{"compound": "zinc-blende GaSb", "space_group": "F-43m", "system": "Cu-for-Ga substitution (Cu_Ga), overall spin moment 1 μB when the defect charge is -1, 0 μB when it is -2", "method": "DD-r2SCAN", "remark": "depends on the cell's size; such barriers missed their lab check, and real ones can be far lower", "classical capture barrier from the configuration-coordinate curves (electron capture at charge -1) [eV]": 0.67, "Marcus capture barrier (electron capture at charge -1) [eV]": 1.27, "Marcus capture barrier (hole capture at charge -2) [eV]": 0.47}
{"compound": "freestanding ZrO2 membrane with (001) faces and 6 cation layers, derived from the polar oIII polymorph (Pca2_1)", "system": "polar axis c, 1×2 cell, with 2 × (OH⁻ added on the positive face and H⁺ added on the negative face), doped with 1 N for O and 1 F for O per 53 Å² cell, dopants in the outermost cation layer at the polarization's negative face", "method": "one-shot HSE06 on r2SCAN+rVV10 orbitals and geometries", "remark": "not checked against measurements; sensitive to the arrangement of H; the k-mesh can miss a band edge", "ionisation energy (polarization's positive face) [eV]": 7.56, "ionisation energy (polarization's negative face) [eV]": 7.39, "electron affinity (polarization's positive face) [eV]": 2.37, "electron affinity (polarization's negative face) [eV]": 2.20, "calculated band gap (counting any surface states) [eV]": 5.19}